Calculated properties

Mg2HfO4 (Fd-3m), at 600 K
functional: DFT (r2SCAN)
heat-carrier mean free path (median): 60 nm
median v_g (heat carriers): 3.6 km s⁻¹
median lifetime of heat-carrying phonons: 13 ps

monoclinic NiMgSi₂O₆ (C2/c), T = 300 K
functional: r2SCAN+U
heat-carrier mean free path (median): 57 nm
median v_g (heat carriers): 4.5 km s⁻¹
median lifetime of heat-carrying phonons: 9.8 ps

Na5Tm4Si4O16F (I-4), at 300 K
functional: DFT (r2SCAN)
heat-carrier mean free path (median): 21 nm
median v_g (heat carriers): 2.9 km s⁻¹
median lifetime of heat-carrying phonons: 5.4 ps

rhombohedral Al₂MgSe₄ (R3̄m), T = 300 K
functional: r2SCAN+rVV10
heat-carrier mean free path (median): 42 nm
median v_g (heat carriers): 2.2 km s⁻¹
median lifetime of heat-carrying phonons: 16 ps

monoclinic BaVO₆P (P2₁/c), T = 600 K
functional: DFT (r2SCAN)
heat-carrier mean free path (median): 7.9 nm
median v_g (heat carriers): 2.4 km s⁻¹
median lifetime of heat-carrying phonons: 3.2 ps

tetragonal palladium(II) selenide (P4₂/m), T = 600 K
functional: DFT (r2SCAN)
heat-carrier mean free path (median): 55 nm
median v_g (heat carriers): 2.0 km s⁻¹
median lifetime of heat-carrying phonons: 23 ps

TmAl3(BO3)4 (R32), at 600 K
functional: DFT (r2SCAN)
heat-carrier mean free path (median): 7.0 nm
median v_g (heat carriers): 3.1 km s⁻¹
median lifetime of heat-carrying phonons: 2.0 ps

CuPt-ordered In₀.₅Ga₀.₅P, T = 600 K
functional: DFT (r2SCAN)
heat-carrier mean free path (median): 130 nm
median v_g (heat carriers): 2.6 km s⁻¹
median lifetime of heat-carrying phonons: 53 ps

hexagonal InNiLa₃S₇ (P6₃), T = 300 K
functional: DFT (r2SCAN)
heat-carrier mean free path (median): 30 nm
median v_g (heat carriers): 2.0 km s⁻¹
median lifetime of heat-carrying phonons: 14 ps

LaSiBO5 (P31), at 300 K
functional: DFT (r2SCAN)
heat-carrier mean free path (median): 34 nm
median v_g (heat carriers): 3.3 km s⁻¹
median lifetime of heat-carrying phonons: 8.8 ps

trigonal MnSrTeO₆ (P312), T = 300 K
functional: r2SCAN+U
heat-carrier mean free path (median): 36 nm
median v_g (heat carriers): 2.9 km s⁻¹
median lifetime of heat-carrying phonons: 13 ps

tetragonal GaPt₂Zr₂Sb (I4̄2d), T = 300 K
functional: DFT (r2SCAN)
heat-carrier mean free path (median): 66 nm
median v_g (heat carriers): 2.3 km s⁻¹
median lifetime of heat-carrying phonons: 26 ps